Relaxed structures from a DFT study of HfCp2Me2 adsorbed on Co(0001), with a full layer of H in fcc hollows

They can include metastable forms and reference structures, such as a clean host or a free molecule. Learned potentials proposed many of the starting structures, and made any amorphous part.

A slab (C12Co64H32Hf, net moment 115.7 μB), relaxed in r2SCAN+rVV10 with the first 32 atoms held:
109
Lattice="9.8533 0 0 -4.9267 8.5332 0 0 0 28" pbc="T T F"
Co 0 1.422 5
Co 2.463 1.422 5
Co 4.927 1.422 5
Co 7.39 1.422 5
Co -1.232 3.555 5
Co 1.232 3.555 5
Co 3.695 3.555 5
Co 6.158 3.555 5
Co -2.463 5.689 5
Co 0 5.689 5
Co 2.463 5.689 5
Co 4.927 5.689 5
Co -3.695 7.822 5
Co -1.232 7.822 5
Co 1.232 7.822 5
Co 3.695 7.822 5
Co 1.232 0.711 7.001
Co 3.695 0.711 7.001
Co 6.158 0.711 7.001
Co 8.622 0.711 7.001
Co 0 2.844 7.001
Co 2.463 2.844 7.001
Co 4.927 2.844 7.001
Co 7.39 2.844 7.001
Co -1.232 4.978 7.001
Co 1.232 4.978 7.001
Co 3.695 4.978 7.001
Co 6.158 4.978 7.001
Co -2.463 7.111 7.001
Co 0 7.111 7.001
Co 2.463 7.111 7.001
Co 4.927 7.111 7.001
Co -0.023 1.437 9.053
Co 2.441 1.437 9.053
Co 4.903 1.437 9.055
Co 7.366 1.437 9.054
Co -1.256 3.569 9.055
Co 1.208 3.57 9.054
Co 3.673 3.57 9.055
Co 6.135 3.569 9.055
Co -2.486 5.702 9.053
Co -0.023 5.703 9.055
Co 2.44 5.702 9.055
Co 4.903 5.703 9.052
Co -3.718 7.836 9.052
Co -1.254 7.837 9.053
Co 1.209 7.837 9.055
Co 3.671 7.837 9.051
Co 1.207 0.723 11.031
Co 3.676 0.725 11.039
Co 6.132 0.727 11.036
Co 8.601 0.726 11.032
Co -0.026 2.863 11.033
Co 2.447 2.862 11.034
Co 4.904 2.855 11.04
Co 7.367 2.86 11.041
Co -1.254 4.988 11.038
Co 1.209 4.991 11.043
Co 3.672 4.989 11.036
Co 6.137 4.991 11.033
Co -2.484 7.125 11.027
Co -0.02 7.128 11.038
Co 2.44 7.122 11.029
Co 4.905 7.128 11.033
H 2.451 0.011 11.95
H 7.369 0.011 11.946
H 1.213 2.156 11.939
H 6.138 6.417 11.948
H 4.906 0.011 11.97
H 9.825 0.005 11.961
H 3.673 2.14 11.968
H 6.141 2.146 11.968
H 8.605 2.144 11.962
H -0.018 4.279 11.97
H 2.446 4.283 11.97
H 4.905 4.278 11.959
H 7.37 4.281 11.968
H -1.249 6.411 11.951
H 1.211 6.413 11.965
H 3.683 6.409 11.95
H 1.133 0.886 13.916
H -2.403 7.165 14.039
H 8.314 0.879 14.067
H 5.348 5.493 14.154
H 3.099 6.741 14.163
C -2.798 6.698 14.928
C 8.138 0.288 14.953
C 1.224 1.052 14.997
C 5.939 5.833 14.991
C 3.079 7.415 15.006
H 2.294 1.15 15.21
H 0.741 2.013 15.208
C -2.309 6.88 16.24
Hf 5.228 7.912 16.176
C 8.046 0.787 16.27
C 5.745 5.474 16.351
C 2.894 7.047 16.364
H -1.485 7.517 16.524
H 8.15 1.82 16.563
H 4.982 4.81 16.728
H 2.744 6.044 16.734
C -3.112 6.119 17.117
C 2.914 8.227 17.141
C 0.775 0.215 18.2
H -3.001 6.064 18.189
H 2.82 8.283 18.214
H 1.857 0.348 18.312
H 0.301 1.194 18.326
H -4.481 8.127 19.041

A slab (C12Co64H32Hf, net moment 115.7 μB), relaxed in r2SCAN+rVV10 with the first 32 atoms held:
109
Lattice="9.8533 0 0 -4.9267 8.5332 0 0 0 28" pbc="T T F"
Co 0 1.422 5
Co 2.463 1.422 5
Co 4.927 1.422 5
Co 7.39 1.422 5
Co -1.232 3.555 5
Co 1.232 3.555 5
Co 3.695 3.555 5
Co 6.158 3.555 5
Co -2.463 5.689 5
Co 0 5.689 5
Co 2.463 5.689 5
Co 4.927 5.689 5
Co -3.695 7.822 5
Co -1.232 7.822 5
Co 1.232 7.822 5
Co 3.695 7.822 5
Co 1.232 0.711 7.001
Co 3.695 0.711 7.001
Co 6.158 0.711 7.001
Co 8.622 0.711 7.001
Co 0 2.844 7.001
Co 2.463 2.844 7.001
Co 4.927 2.844 7.001
Co 7.39 2.844 7.001
Co -1.232 4.978 7.001
Co 1.232 4.978 7.001
Co 3.695 4.978 7.001
Co 6.158 4.978 7.001
Co -2.463 7.111 7.001
Co 0 7.111 7.001
Co 2.463 7.111 7.001
Co 4.927 7.111 7.001
Co -0.024 1.438 9.052
Co 2.44 1.437 9.053
Co 4.903 1.437 9.055
Co 7.366 1.438 9.053
Co -1.256 3.57 9.054
Co 1.208 3.571 9.054
Co 3.672 3.57 9.054
Co 6.134 3.569 9.054
Co -2.487 5.703 9.053
Co -0.024 5.703 9.055
Co 2.439 5.703 9.054
Co 4.902 5.703 9.052
Co -3.718 7.837 9.052
Co -1.254 7.837 9.053
Co 1.208 7.837 9.055
Co 3.671 7.837 9.052
Co 1.206 0.723 11.03
Co 3.675 0.726 11.039
Co 6.132 0.727 11.036
Co 8.601 0.726 11.031
Co -0.026 2.864 11.031
Co 2.446 2.863 11.034
Co 4.903 2.856 11.039
Co 7.366 2.861 11.039
Co -1.254 4.989 11.039
Co 1.209 4.991 11.042
Co 3.67 4.991 11.037
Co 6.137 4.99 11.032
Co -2.484 7.126 11.027
Co -0.021 7.128 11.039
Co 2.44 7.123 11.031
Co 4.903 7.129 11.033
H 2.45 0.013 11.95
H 7.369 0.012 11.947
H 1.211 2.156 11.938
H 6.137 6.417 11.945
H 4.906 0.012 11.97
H 9.825 0.007 11.962
H 3.673 2.141 11.968
H 6.141 2.146 11.968
H 8.605 2.147 11.956
H -0.019 4.279 11.969
H 2.445 4.282 11.97
H 4.904 4.278 11.958
H 7.369 4.281 11.968
H -1.25 6.411 11.955
H 1.211 6.413 11.965
H 3.682 6.41 11.955
H 1.169 0.952 13.922
H -2.462 7.183 14.042
H 8.349 1.05 14.066
H 5.218 5.603 14.135
H 3.017 6.928 14.16
C -2.88 6.725 14.925
C 8.147 0.468 14.952
C 1.257 1.11 15.004
C 5.82 5.909 14.977
C 3.026 7.602 15.004
H 2.328 1.169 15.226
H 0.808 2.088 15.216
C -2.39 6.876 16.24
Hf 5.192 8.005 16.177
C 8.073 0.969 16.27
C 5.605 5.548 16.333
C 2.822 7.241 16.362
H -1.542 7.476 16.533
H 8.219 1.998 16.562
H 4.813 4.913 16.701
H 2.628 6.246 16.731
C -3.228 6.143 17.109
C 2.892 8.419 17.139
C 0.77 0.276 18.207
H -3.124 6.074 18.18
H 2.797 8.479 18.212
H 1.856 0.356 18.325
H 0.343 1.276 18.337
H -4.521 8.2 19.042
